Calculations on monoclinic Ti2NbSiGe5 (C2) with optB88-vdW (remark: doubtful: it includes the strain energy of another functional's geometry) yield a formation energy of -0.35 eV per atom.

Calculations on hexagonal Rh3Ir (P63/mmc) with PBEsol (remark: doubtful) yield a formation energy of 0.03 eV per atom.

Calculations on rhombohedral IrCo2NiAl4 (R-3m) with PBEsol yield a formation energy of -0.70 eV per atom.

With r2SCAN, we obtain for monoclinic Ag2HgSnSe3Te (Cm) a formation energy of -0.26 eV per atom.

With SevenNet-0 (machine-learned potential), we obtain for NbNiSi (Imma) a formation energy of -0.63 eV per atom.

With PBEsol, we obtain for trigonal SrMg2Sb2O8 (P-3) a formation energy of -2.02 eV per atom.

With MACE-MPA-0 (machine-learned potential), we obtain for orthorhombic In2TiN3 (Cmmm) a formation energy of -0.22 eV per atom.

With WC, we obtain for cubic Ag7Tl (Fm-3m) (remark: doubtful: it includes the strain energy of another functional's geometry) a formation energy of 0.04 eV per atom.

With LDA, we obtain for TiCuAl (Imma) (remark: doubtful: it includes the strain energy of another functional's geometry) a formation energy of -0.30 eV per atom.

Calculations on trigonal GeSi11 (P31m) with HSE06 (remark: doubtful: it includes the strain energy of another functional's geometry) yield a formation energy of 0.02 eV per atom.

Calculations on rhombohedral ordered Hg0.2Mg0.8Te (R3m) with PET-MAD-S 1.6 (machine-learned potential) yield a formation energy of -0.91 eV per atom.

Calculations on orthorhombic K2CuAgHf2O6 (Amm2) with PBEsol yield a formation energy of -2.10 eV per atom.

With r²SCAN+rVV10, we obtain for tetragonal Pb4MgSe2Te3 (I4mm) a formation energy of -0.63 eV per atom.

With PET-OMat-S (machine-learned potential), we obtain for YbPt5 (Cm) a formation energy of -0.62 eV per atom.

Calculations on tetragonal CdTa2Mo (P4/mmm) with r2SCAN yield a formation energy of 0.09 eV per atom.

With r²SCAN+rVV10, we obtain for hexagonal ordered Ge0.75Si0.25C (P-6m2) a formation energy of 0.66 eV per atom.

With SOGGA11, we obtain for Lu2NBi (P4/nmm) a formation energy of -1.32 eV per atom.

With vdW-DF, we obtain for trigonal ordered GaTe0.5Se0.5 (P3m1) a formation energy of -0.51 eV per atom.

With PBEsol, we obtain for SrPdGe3 (I4mm) a formation energy of -0.61 eV per atom.

Calculations on triclinic C22H12O4 (P-1) with r²SCAN+D3(BJ) yield a formation energy of -0.14 eV per atom.

With PBEsol, we obtain for rhombohedral Ga2Al5P4Bi3 (R3m) a formation energy of -0.15 eV per atom.

Calculations on rhombohedral ScInS2 (R-3m) with PBEsol yield a formation energy of -1.34 eV per atom.

With TM, we obtain for orthorhombic Ta2TiMo9 (Immm) (remark: doubtful: it includes the strain energy of another functional's geometry) a formation energy of -0.13 eV per atom.

Calculations on tetragonal V4MnIr5 (P4/mmm) with r2SCAN yield a formation energy of -0.54 eV per atom.